Calculated properties

compound; system; method; remark; result
amorphous phase of In-Ga-Zn-O with 1:3:6 cation stoichiometry; "Zn atom (bonded to 4 O; 3.50 Å from the defect) at an O vacancy holding one H (charge -1; as H on metal; the missing O was bonded to 1 In, 1 Ga and 1 Zn; nearest metals Ga at 2.1 Å, Zn at 2.3 Å, Zn at 3.1 Å, In at 3.4 Å and Zn at 3.5 Å)"; HSE06 on r2SCAN geometries; "such values missed their lab check; a learned potential made the glass; it may ionize in a larger cell; metals trap two of the electrons, and in HSE06 such forms are almost never as stable as charge +1"; C_Q(⁶⁷Zn) 21.1 MHz
amorphous InZnO_x (In/Zn = 1/5); "Zn atom (bonded to 4 O; 3.61 Å from the defect) at an O vacancy (charge +2; the missing O was bonded to 2 In and 2 Zn; nearest metals In at 1.8 Å, Zn at 2.2 Å, Zn at 2.5 Å, In at 2.9 Å and Zn at 3.2 Å)"; LAK on r2SCAN geometries; "such values missed their lab check; a learned potential made the glass"; C_Q(⁶⁷Zn) -12.8 MHz
amorphous GaZnO_x (Ga/Zn = 1/1); "Zn atom (bonded to 5 O; 2.91 Å from the defect) at an O vacancy holding one H (charge +1; as H on metal; the missing O was bonded to 2 Ga and 2 Zn; nearest metals Zn at 1.6 Å, Zn at 1.9 Å, Ga at 3.1 Å, Zn at 3.1 Å and Ga at 3.2 Å)"; r2SCAN meta-GGA; "such values missed their lab check; a learned potential made the glass; includes a lasting rearrangement of the glass"; "C_Q(⁶⁷Zn) -16.3 MHz; electric-field-gradient (EFG) asymmetry η 0.85"
amorphous InGaZnO4 of low density (5.24 g/cm³); "Zn atom (bonded to 4 O; 2.94 Å from the defect) at an O vacancy holding one H (charge +1; as H on metal; the missing O was bonded to 1 In, 1 Ga and 1 Zn; nearest metals Ga at 1.6 Å, Zn at 2.1 Å, In at 2.5 Å, Zn at 3.0 Å and In at 3.6 Å)"; HSE06 on r2SCAN geometries; "such values missed their lab check; a learned potential made the glass"; C_Q(⁶⁷Zn) 27.2 MHz